Calculated properties

With GGA-PBEsol, we obtain for tantalum gallium carbide (Ta4GaC4) in I4/m a bulk modulus K of 200 GPa.
Calculations on Ba2SrC6F5 in P-6m2 with r²SCAN yield a bulk modulus K of 109 GPa.
With r²SCAN, we obtain for scandium nitride (Sc4N3) in C2/c a bulk modulus K of 159 GPa.
With r²SCAN, we obtain for cadmium oxide (CdO2) in Pnnm a bulk modulus K of 125 GPa.
Calculations on Sm3O3(PO4) in C2/m with r²SCAN yield a bulk modulus K of 113 GPa.
Calculations on CuCdBeAlTe4 in I-4 with r2SCAN+rVV10 yield a bulk modulus K of 55 GPa.
Calculations on Ca2Bi2Te2S3 in P-3m1 with r2SCAN+rVV10 yield a bulk modulus K of 37 GPa.
Calculations on HfTi2B6 in C2/m with r2SCAN+rVV10 yield a bulk modulus K of 260 GPa.